{"compound": "C14H9ClF2O2S", "space_group": "P-1, no. 2", "method": "r2SCAN+rVV10", "effective electron mass at 3° to the [101] direction [m_0]": 2.1, "conduction-band effective mass 19° off the ac-plane normal [m_0]": 23, "effective electron mass at 20° to the [1−1−1] direction [m_0]": 36}
{"compound": "MnTi2O5", "space_group": "C2/c, no. 15", "method": "r2SCAN+U", "effective mass of electrons at an angle of 17° to the crystallographic c axis [m_0]": 1.2, "conduction-band effective mass 17° off the bc-plane normal [m_0]": 3.0, "conduction-band effective mass along b [m_0]": 3.5}
{"compound": "TlPaOBr4", "space_group": "C2/m, no. 12", "method": "r2SCAN+rVV10", "conduction-band effective mass along b [m_0]": 10, "electron mass parallel to the c-axis [m_0]": 21}
{"compound": "TlLuP2S6", "space_group": "P2_1, no. 4", "method": "r2SCAN", "conduction-band effective mass along b [m_0]": 1.2, "effective electron mass at 18° to the [10−1] direction [m_0]": 1.3, "effective electron mass at 8° to the [101] direction [m_0]": 2.0}
{"compound": "Li2PuCl8", "space_group": "C2/m, no. 12", "method": "r2SCAN+rVV10", "effective electron mass at 11° to the ab-plane normal [m_0]": 8.2}
{"compound": "Ra3HfSn2O9", "space_group": "P-3m1", "method": "r2SCAN", "electron mass m* in the basal (ab) plane [m_0]": 0.28, "electron mass parallel to the c-axis [m_0]": 0.34}
{"compound": "TlGaZrCl6", "space_group": "P-31c, no. 163", "method": "r2SCAN+rVV10", "electron mass m* in the basal (ab) plane [m_0]": 6.3, "electron mass parallel to the c-axis [m_0]": 2.6}
{"compound": "BaMn(SO4)2", "space_group": "C2/m, no. 12", "method": "r2SCAN+U", "effective electron mass at 16° to the [101] direction [m_0]": 0.58, "effective electron mass at 13° to the [10−1] direction [m_0]": 0.61, "conduction-band effective mass along b [m_0]": 0.65}
{"compound": "MgTcF6", "space_group": "P-31c, no. 163", "method": "r2SCAN", "electron mass m* in the basal (ab) plane [m_0]": 21}
{"compound": "RaIn2Te4", "space_group": "I422", "method": "r2SCAN+rVV10", "electron mass m* in the basal (ab) plane [m_0]": 0.28, "electron mass parallel to the c-axis [m_0]": 0.25}
{"compound": "C8H15F6N2P", "space_group": "P2_1/m, no. 11", "method": "r2SCAN+rVV10", "effective mass of electrons at an angle of 6° to the crystallographic c axis [m_0]": 3.8, "conduction-band effective mass along b [m_0]": 10, "conduction-band effective mass 6° off the bc-plane normal [m_0]": 30}
{"compound": "Ac2CoFeO6", "space_group": "P4/mmm, no. 123", "method": "r2SCAN+U", "electron mass m* in the basal (ab) plane [m_0]": 24, "electron mass parallel to the c-axis [m_0]": 0.47}